Simulation summary

PW6B95-D3(BJ)//ωB97X-D3(BJ) predicts that the gas-phase ligand exchange Ru(CH3)Cp(CO)2 + BH3 → RuHCp(CO)2 + BH2CH3 (remark: not checked against measurements) has an enthalpy change from reactants to products at 298 K of -84.3 kJ mol⁻¹. PBE0-D3(BJ) gives the gas-phase reaction Hf(CH3O)(MeCp)2(CH3) → Hf(CH3O)(MeCp)2 + CH3 (remark: not checked against measurements) a molar enthalpy of reaction at 298 K of 263.6 kJ mol⁻¹ and a reaction entropy at 298 K and 1 bar of 170 J/(mol K). ωB97M-V//PBE0-D3(BJ) gives the gas-phase reaction TaMe5 + HF → TaMe4F + CH4 a reaction enthalpy change, ΔH_rxn (298 K) of -211.1 kJ mol⁻¹, a Gibbs free energy change of the reaction at 298 K and 1 bar of -215 kJ mol⁻¹, a Gibbs free energy change of the reaction at 500 K and 1 bar of -218 kJ mol⁻¹ and a Gibbs free energy change of the reaction at 700 K and 1 bar of -219 kJ mol⁻¹. PW6B95-D3(BJ)//ωB97X-D3(BJ) gives the gas-phase ligand exchange IrF6 + Si2H6 → IrHF5 + SiH3SiH2F (remark: not checked against measurements; strong spin-orbit coupling is left out) an enthalpy change from reactants to products at 298 K of -127.5 kJ mol⁻¹. ωB97M-V//ωB97X-D3(BJ) gives the gas-phase protolysis CoCp(CO)2 + HI → CoI(CO)2 + CpH (remark: this method missed its lab check on transition metals' reaction enthalpies) an enthalpy change from reactants to products at 298 K of 3.2 kJ mol⁻¹, a ΔG_rxn (100 °C, 1 bar) of -18.6 kJ mol⁻¹, a ΔG_rxn (200 °C, 1 bar) of -24.1 kJ mol⁻¹, a ΔG_rxn (300 °C, 1 bar) of -29.5 kJ mol⁻¹ and a ΔG_rxn (400 °C, 1 bar) of -34.7 kJ mol⁻¹. PBE0-D3(BJ)//ωB97X-D3(BJ) predicts that the gas-phase reaction Hf(N(CH3)2)3Cp + cyclo[NHSiH2NHSiH2] → Hf(cyclo[NSiH2NHSiH2])(N(CH3)2)2Cp + HN(CH3)2 (second reactant: a molecular model of a silazane ring of two Si; surface modeled: silicon nitride) (remark: not checked against measurements; a structure keeps a stray imaginary mode) has an enthalpy change from reactants to products at 298 K of -41.4 kJ mol⁻¹. PBE0-D3(BJ) predicts that the gas-phase reaction Al(CH2CHCH2)(N(CH3)2)2 → AlH(CH2CHCH2)(N(CH3)2) + CH3NCH2 (remark: not checked against measurements) has a molar enthalpy of reaction at 298 K of 174.4 kJ mol⁻¹ and a reaction entropy at 298 K and 1 bar of 172 J/(mol K). ωB97M(2)//PBE0-D3(BJ) predicts that the gas-phase reaction InI3 + HF → InFI2 + HI (remark: not checked against measurements) has a reaction enthalpy change, ΔH_rxn (298 K) of 84.5 kJ mol⁻¹. PBE0-D3(BJ) gives the gas-phase reaction cyclo[CH(SiCl3)CHCHCHCH] → cyclo[C(SiCl3)CHCHCHCH] + H (remark: not checked against measurements) a molar enthalpy of reaction at 298 K of 334.0 kJ mol⁻¹ and a reaction entropy at 298 K and 1 bar of 129 J/(mol K). ωB97M-V//PBE0-D3(BJ) predicts that the gas-phase reaction TaH(NMe2)4 → Ta(NMe2)3 + HNMe2 (remark: not checked against measurements) has a reaction enthalpy change, ΔH_rxn (298 K) of 225.3 kJ mol⁻¹, a Gibbs free energy change of the reaction at 298 K and 1 bar of 170 kJ mol⁻¹, a Gibbs free energy change of the reaction at 500 K and 1 bar of 132 kJ mol⁻¹ and a Gibbs free energy change of the reaction at 700 K and 1 bar of 96 kJ mol⁻¹. PBE0-D3(BJ) predicts that the gas-phase reaction Ti(OEt)4 + HF → TiF(OEt)3 + EtOH (remark: not checked against measurements) has a reaction enthalpy change, ΔH_rxn (298 K) of -45.3 kJ mol⁻¹ and a reaction entropy at 298 K and 1 bar of 15 J/(mol K). optB88-vdW//PBE0-D3(BJ) predicts that the gas-phase reaction Al(CH3)2I → Al(CH3) + CH3I (remark: not checked against measurements) has a molar enthalpy of reaction at 298 K of 295.9 kJ mol⁻¹. CCSD(T)//PBE0-D3(BJ) gives the gas-phase reaction Ir(acac)(chd) + H2 → IrH(chd) + Hacac (acac: acetylacetonato, chd: 1,3-cyclohexadiene) (remark: not checked against measurements) a reaction enthalpy change, ΔH_rxn (298 K) of 163.1 kJ mol⁻¹. ωB97M-V//ωB97X-D3(BJ) gives the gas-phase ligand-exchange reaction Zn(CH3)2 + Si2H6 → ZnH(CH3) + CH3SiH2SiH3 (remark: not checked against measurements) an enthalpy change from reactants to products at 298 K of -13.2 kJ mol⁻¹, a ΔG_rxn (100 °C, 1 bar) of -14.5 kJ mol⁻¹, a ΔG_rxn (200 °C, 1 bar) of -15.1 kJ mol⁻¹, a ΔG_rxn (300 °C, 1 bar) of -15.9 kJ mol⁻¹ and a ΔG_rxn (400 °C, 1 bar) of -16.6 kJ mol⁻¹. PBE0-D3(BJ)//ωB97X-D3(BJ) predicts that the gas-phase abstraction B(CH3)3 + H → B(CH2)(CH3)2 + H2 has an enthalpy change from reactants to products at 298 K of -25.6 kJ mol⁻¹. CCSD(T)//ωB97X-D3(BJ) gives the reaction of TiF4 with H2O2 to form Ti(OOH)F3 and HF in the gas phase (remark: the same calculation in ωB97M-V missed its lab check on transition metals' reaction enthalpies) an enthalpy change from reactants to products at 298 K of 9.8 kJ mol⁻¹. PW6B95-D3(BJ)//ωB97X-D3(BJ) predicts that the gas-phase ligand-exchange reaction ZrCl4 + BH3 → ZrHCl3 + BH2Cl (remark: not checked against measurements) has an enthalpy change from reactants to products at 298 K of 99.3 kJ mol⁻¹. PBE0-D3(BJ) gives the gas-phase reaction CrCp2 + H2O → CrCp(OH) + CpH (remark: not checked against measurements; a ground state's spin is unsure) a reaction enthalpy change, ΔH_rxn (298 K) of 86.7 kJ mol⁻¹ and a reaction entropy at 298 K and 1 bar of 55 J/(mol K). r²SCAN-D4//ωB97X-D3(BJ) gives VOCl3 + N2H4 → V(NH2NH)(OH)Cl3 (addition, gas phase) (remark: not checked against measurements) an enthalpy change from reactants to products at 298 K of 20.7 kJ mol⁻¹. PBE0-D3(BJ) predicts that the gas-phase reaction Sc(Me-amd)3 → Sc(CH3NC(CH2)NCH3)(Me-amd) + HMe-amd (HMe-amd: N,N'-dimethylacetamidine, Me-amd: N,N'-dimethylacetamidinate) (remark: not checked against measurements) has a molar enthalpy of reaction at 298 K of 263.8 kJ mol⁻¹ and a reaction entropy at 298 K and 1 bar of 144 J/(mol K). ωB97M(2)//PBE0-D3(BJ) predicts that the gas-phase reaction AsH2(NHMe) → AsH + MeNH2 (remark: not checked against measurements) has a reaction enthalpy change, ΔH_rxn (298 K) of 130.3 kJ mol⁻¹. ωB97M-V//PBE0-D3(BJ) gives the gas-phase reaction CoCp(C2H4)2 + NH3 → Co(NH2)(C2H4)2 + CpH (remark: not checked against measurements; unsure, as CCSD(T) disagrees) a reaction enthalpy change, ΔH_rxn (298 K) of 116.4 kJ mol⁻¹, a Gibbs free energy change of the reaction at 298 K and 1 bar of 98 kJ mol⁻¹, a Gibbs free energy change of the reaction at 500 K and 1 bar of 84 kJ mol⁻¹ and a Gibbs free energy change of the reaction at 700 K and 1 bar of 71 kJ mol⁻¹. ωB97M-V//ωB97X-D3(BJ) gives the gas-phase insertion Si(CH3)4 + SiH2 → CH3SiH2Si(CH3)2CH3 an enthalpy change from reactants to products at 298 K of -205.2 kJ mol⁻¹, a ΔG_rxn (100 °C, 1 bar) of -155.9 kJ mol⁻¹, a ΔG_rxn (200 °C, 1 bar) of -141.9 kJ mol⁻¹, a ΔG_rxn (300 °C, 1 bar) of -127.9 kJ mol⁻¹ and a ΔG_rxn (400 °C, 1 bar) of -114.0 kJ mol⁻¹. PW6B95-D3(BJ)//ωB97X-D3(BJ) gives the gas-phase oxidative addition RhCl(PF3) + N2H4 → Rh(NH2)2Cl(PF3) (remark: the same calculation in ωB97M-V missed its lab check on transition metals' reaction enthalpies; the path may end in a higher isomer of the product) an enthalpy change from reactants to products at 298 K of -177.3 kJ mol⁻¹.